r²SCAN gives a Zn atom (neighbours O at 1.95, 1.99 and 2.03 Å; H at 1.65 Å; nearest metal Ga at 2.74 Å; 1.65 Å from the defect) at an O vacancy holding one H (charge -1; as H on metal; the missing O was bonded to 2 Ga and 1 Zn; nearest metals Ga at 1.4 Å, Ga at 1.4 Å, Zn at 1.9 Å, Ga at 3.8 Å and In at 3.8 Å) in InGaZnO₄ in a low-density amorphous state at 5.24 g/cm³ (remark: such values missed their lab check; a learned potential made the glass; metals trap two of the electrons, and in HSE06 such forms are almost never as stable as charge +1) a quadrupole coupling C_Q of ⁶⁷Zn of 15.7 MHz and a field-gradient asymmetry η of 0.85.
r²SCAN predicts that a Zn atom (bonded to 4 O at 1.96 to 2.17 Å) in amorphous In-Zn oxide (In:Zn = 1:3) (defect-free, quenched sample 1) (remark: such values missed their lab check; a learned potential made the glass) has a quadrupole coupling C_Q of ⁶⁷Zn of 45.0 MHz and a field-gradient asymmetry η of 0.33.
HSE06 on r2SCAN geometries gives a Zn atom (bonded to 4 O; 3.80 Å from the defect) at interstitial H (charge -1; as H on metal; nearest metals Zn at 1.6 Å, In at 2.0 Å, Zn at 3.0 Å, Ga at 3.1 Å and Zn at 3.2 Å) in amorphous In-Ga-Zn oxide (In:Ga:Zn = 5:1:6) (remark: such values missed their lab check; a learned potential made the glass; usually not the lowest form at this charge) a quadrupole coupling C_Q of ⁶⁷Zn of -13.1 MHz.